DFT results

Compound; System; Method; Remark; Closest approach of the molecule's C to any surface Hf atom [angstrom]; Δz of the precursor's Ru from the undisturbed layer's top heavy atom, positive above it [angstrom]; Bader net charge of the adsorbate [e]
bare amorphous HfO2; "bis(ethylcyclopentadienyl)ruthenium adsorbed on a full inhibitor layer of aniline (bound by aniline → C6H6N* + H*; 1.7 per nm²), 1.19 nm² cell"; r²SCAN+rVV10; "crowded by its periodic images; one patch of a glass that a learned potential made"; 3.29; -0.1; 0.02